Calculated properties

crystal; symmetry; theory; remark; volume [Å³ per atom]
orthorhombic Au₃CuNb₄V₂; Amm2; DFT (PBEsol); doubtful: it relaxed to a cell whose proportions differ from the given one's by over 8%; 15.9